DFT results

crystal; space group; theory; formation energy [eV per atom]; experiment
uranium nitride bromide; #129; DFT-r2SCAN; -1.8; -
CsHgBrCl₂; #140; r2SCAN+rVV10; -1.4; -
CuSiO₂F₂; #11; r2SCAN+rVV10; -2.4; -
ZnNiF₆; #148; DFT-r2SCAN; -2.1; -
BaCoMnOS₂; #11; DFT-r2SCAN; -1.6; -
Na3BO3; P-62m; DFT-r2SCAN; -2.1; -
BaLaRh₄P₄; #123; DFT-r2SCAN; -1.1; -
ordered Ti₃Ga₀.₅Al₀.₅; #187; DFT-PBE; -0.3; -
KYPb; Pnma; DFT-r2SCAN; -0.4; -
LiScFe2Ge2; Pmn21; DFT-r2SCAN; -0.3; -
LaNiO₃; #62; r2SCAN+U; -2.5; -
AgAu₃I₄; #12; r2SCAN+rVV10; -0.1; -
FeCrO3; R-3; DFT-r2SCAN; -2.1; -
KLiSiF₆; #216; DFT-PBE; -3.1; -
Ca₂Ti₅O₁₂; #2; DFT-r2SCAN; -3.4; -
KNa₂NbO₄; #121; DFT-r2SCAN; -2.4; -
MnRhZn; #44; DFT-r2SCAN; -0.4; -
SbTe₂; #12; DFT-r2SCAN; -0.1; -
Cs₂MnCrCl₆; #139; r2SCAN+U+rVV10; -1.9; -
Cr₃TiO₆; #1; r2SCAN+rVV10; -2.6; -
Lu₂Pt₂Sn; #136; DFT-PBE; -1.1; -
Rb2Au3Tl; Pmma; HSEsol; -0.2; -
Li₂CuAs; #216; DFT-PBE; -0.5; -
CsLu₅Se₈; #12; r2SCAN+rVV10; -2.1; -
sodium manganese trichloride; #182; r2SCAN+U; -1.8; NaMnCl3 (R-3): formation enthalpy = -214.5 kcal/mol (298 K, solution calorimetry)
LaHfN2F; Imma; DFT-HSE06; -2.2; -
RaMgGeTe₄; #82; HSE06+D3; -0.8; -
Li₅CCl; #123; r2SCAN+rVV10; -0.3; -
CoBeAl; #107; DFT-r2SCAN; -0.3; -
NbMoO₂F₄; #87; r2SCAN+U; -2.9; -
RbTlPb₂S₃; #2; r2SCAN+rVV10; -0.7; -
Pd2Se3Cl; P-1; r2SCAN+rVV10; -0.4; -